Computed values

When zinc blende GaN with Zn on 25% of the cation sites and W on 8.33% of the cation sites (stress-free, one quasi-random Ga32Zn12W4N48 cell) is calculated with PBEsol (remark: not checked against measurements), the energy referenced to the wurtzite polymorph is -41.4 meV per formula unit.
We ran PBEsol on zinc blende AlN co-doped with 4.17% Li and 4.17% Ta on the cation sites (no applied stress, one SQS realization with cell contents Al₄₄Li₂Ta₂N₄₈) (remark: not checked against measurements) and found that its energy referenced to the wurtzite polymorph is 82.1 meV per formula unit.
We ran r2SCAN on (Zn, Ti)-codoped Al₀.₇₅Sc₀.₂₅N in the rocksalt structure (8.33% and 8.33% of cation sites, respectively) (no applied stress, one SQS realization with cell contents Al₂₈Sc₁₂Ti₄Zn₄N₄₈) (remark: the same calculation in r2SCAN+rVV10 missed its lab check) and found that its energy referenced to the wurtzite polymorph is 154.3 meV per formula unit.
We ran r²SCAN+rVV10 on rock salt GaN with As on 2.08% of the anion sites (fully relaxed Ga₄₈N₄₇As supercell) (remark: this method missed its lab check) and found that its energy referenced to the wurtzite polymorph is 920.3 meV per formula unit.
When planar-constrained hexagonal h-ZnS with 33.3% of the cations replaced by Ca (no applied stress, one SQS realization with cell contents Zn₃₂Ca₁₆S₄₈) is calculated with r²SCAN+rVV10 (remark: not checked against measurements), the energy referenced to the wurtzite polymorph is 152.0 meV per formula unit.
We ran PBEsol on (Mg, Mo) co-doped layered hexagonal GaN with 12.5% Mg and 4.17% Mo on the cation sites, layers held flat (no applied stress, one SQS realization with cell contents Ga₄₀Mg₆Mo₂N₄₈) (remark: not checked against measurements) and found that its energy referenced to the wurtzite polymorph is 312.7 meV per formula unit.
We ran PBEsol on flat-held layered hexagonal GaN containing As substituents on 4.17% of anion sites (fully relaxed Ga₄₈N₄₆As₂ supercell) (remark: not checked against measurements) and found that its energy referenced to the wurtzite polymorph is 491.0 meV per formula unit.
When zinc blende AlN co-doped with 4.17% Be and 4.17% Ge on the cation sites (no applied stress, one SQS realization with cell contents Al₄₄Be₂Ge₂N₄₈) is calculated with PBEsol (remark: not checked against measurements), the energy referenced to the wurtzite polymorph is 48.7 meV per formula unit.
We ran HSE06 on r²SCAN+rVV10 geometries on cubic zinc-blende BeO with 4.17% of the cations substituted by Mg (no applied stress, one SQS realization with cell contents Be₄₆Mg₂O₄₈) (remark: not checked against measurements) and found that its energy referenced to the wurtzite polymorph is 20.2 meV per formula unit.
We ran LDA on nonpolar layered hexagonal Al₀.₆₇Sc₀.₃₃N with its layers held flat and silicon substituting for 2.08% of the cations and carbon for 2.08% of the anions (no applied stress, one SQS realization with cell contents Al₃₁Sc₁₆SiCN₄₇) (remark: not checked against measurements) and found that its energy referenced to the wurtzite polymorph is 46.0 meV per formula unit.
We ran LDA on (Zn, Zr)-codoped Al₀.₇₅Sc₀.₂₅N in the rocksalt structure (8.33% and 8.33% of cation sites, respectively) (no applied stress, one SQS realization with cell contents Al₂₈Sc₁₂Zr₄Zn₄N₄₈) (remark: the same calculation in r2SCAN+rVV10 missed its lab check) and found that its energy referenced to the wurtzite polymorph is 19.3 meV per formula unit.
When (Na, Y) co-doped layered hexagonal ZnO with 8.33% Na and 8.33% Y on the cation sites, layers held flat (no applied stress, one SQS realization with cell contents Zn₄₀Na₄Y₄O₄₈) is calculated with r2SCAN (remark: not checked against measurements), the energy referenced to the wurtzite polymorph is 70.9 meV per formula unit.